Calculated properties

compound, symmetry, case, method, result, experiment
cubic Pd2Si (palladium silicide), Fm-3m, -, DFT-PBE, lattice constant a 5.730 Å; density 8.505 g/cm³; mean distance to the nearest neighbour 2.481 Å, Pd2Si (P-62m): density = 9.59 g/cm³
monoclinic Ba2SrTi3O9, Cm, -, DFT (r2SCAN), lattice constant a 9.782 Å; lattice constant b 5.628 Å; lattice constant c 6.891 Å; density 5.688 g/cm³; mean distance to the nearest neighbour 2.068 Å; β of the conventional cell 90.06 °, -
monoclinic PtPdTe4, P2/m, +1% biaxial strain in the (001) plane, DFT-PBEsol, lattice constant a 5.163 Å; lattice constant b 4.082 Å; lattice constant c 6.946 Å; density 9.210 g/cm³; mean distance to the nearest neighbour 2.690 Å; shortest distance from Pt to its first shell of neighbours 2.679 Å, -
monoclinic ordered RuGe0.5Si0.5, P2_1, -1.5% uniaxial strain along [010], DFT-PBE, lattice constant a 4.834 Å; lattice constant b 4.745 Å; lattice constant c 4.852 Å; density 9.040 g/cm³; mean distance to the nearest neighbour 2.424 Å; shortest distance from Ge to its first shell of neighbours 2.450 Å, -